Calculated properties

FeNiTe2 (space group P-3m1, No. 164), (11-20) surface, film 5.8 angstroms in thickness | GGA-PBEsol (remark: doubtful) | work function 4.65 eV
Al2AsInP2 (space group P3m1, No. 156) | r2SCANh | theoretical largest eigenvalue gap in the neighborhood of the Fermi level 2.183 eV | theoretical energy gap between occupied and unoccupied states 2.183 eV
AsGeSe, Ge_As[0] in a sheet, 24-atom supercell | GGA-PBEsol | total spin magnetic moment of the cell 1 μB | largest single-site spin moment (m_max) 0.198 μB
GeBi3SbSe7 (space group P3m1), neutral Ge-on-Se antisite (site 7 of 7), 36-atom cell, from the pure elements | PET-MAD-S 1.6 (machine-learned potential) (remark: doubtful: it includes the strain energy of another functional's geometry) | formation energy 2.26 eV
Pt3SSe4Te (space group Cm, No. 8), Te_Pt[0] (next to 2 S and 4 Se), 27-atom supercell, referenced to the pure elements | PET-OMat-S (machine-learned potential) (remark: doubtful: it includes the strain energy of another functional's geometry) | formation energy 1.80 eV
MgO2Zn (space group P-4m2, No. 115), Vac_Mg[0], 32-atom supercell | GGA-PBEsol | average outward breathing displacement of the defect's nearest neighbours 0.200 Å | largest displacement of a host atom 0.207 Å
hafnium pentatelluride (space group Cmcm, No. 63), isolated sheet, N = 2 layers | PBE+D3(BJ) | work function 4.38 eV
MoSi4W (space group Cmmm, No. 65) | r²SCAN | density of states within about 0.2 eV of the Fermi energy 0.069 states/eV per atom
Mg2O3Zn (space group C2/m, No. 12), (010) surface, film 4.5 angstroms in thickness | HSE06@PBE | ionization energy 6.30 eV
β-gallium sesquioxide, (100) surface, film 6.0 angstroms in thickness | GGA-PBE | ionization energy 7.15 eV
CNa4O6Zr (space group C2, No. 5) | GGA-PBE | theoretical direct band gap 3.579 eV
antiperovskite AgMn3N (space group Pm-3m, No. 221) | r²SCAN | total magnetic moment per atom 2.17 μB per atom
FeCu4Al5 (space group C2/m), (010) surface, 8.0 Å film | GGA-PBEsol | density of states within about 0.2 eV of the Fermi energy 0.533 states/eV per atom | spin polarisation near the Fermi level -22.66 % | largest single-site spin moment (m_max) 2.119 μB
SeTeZn2 (space group P3m1, No. 156) | Stillinger-Weber (force field) | c44 28.31 GPa
MgNi2P (space group Pnma, No. 62) | MACE-MPA-0 (machine-learned potential) | volume 13.0 Å3/atom
AlGa2In3N6 (space group Cm, No. 8) | LDA | formation energy -0.61 eV per atom
titanium diarsenide (space group Pnnm, No. 58), (010) surface, film 3.3 angstroms in thickness | GGA-PBEsol | mean nearest-neighbour (NN) spacing 2.445 Å | slab thickness d between the centres of the outermost atoms 2.484 Å | minimum distance between any two atoms 2.337 Å
Sc4YN5 (space group C2/m) | GGA-PBEsol | cell parameter a 5.574 Å | b 3.220 Å | c-axis lattice parameter 13.27 Å | mass per unit volume 4.771 g cm⁻³ | mean nearest-neighbour (NN) spacing 2.266 Å | avg. distance from Y to its 6 NNs 2.355 Å
cubic boron monophosphide, (110) surface, film 4.8 angstroms in thickness | revPBE | E_surf 1.88 J m-2
MoNbSi6W (space group Fmm2, No. 42), O_i[0], 27-atom supercell | GGA-PBEsol | density of states within about 0.4 eV of the Fermi energy 0.241 states/eV per atom
AgCrSeTe (space group R3m), (11-20) surface, 4.3 Å film | GGA-PBEsol | largest single-site spin moment (m_max) 3.137 μB
15R-zinc monosulfide | HSE06+D4 | theoretical direct band gap 3.501 eV; vs experiment: ZnS (sphalerite, F-43m): band gap = 3.7 eV (0 K)
Al2PSb (space group R3m, No. 160) | r2SCAN+D3(BJ) | volume 24.4 Å3/atom
anti-CdCl2-type dicesium oxide (space group R-3m, No. 166), (11-20) surface, film 14.4 angstroms in thickness | HSE06@PBE | ionization energy 3.27 eV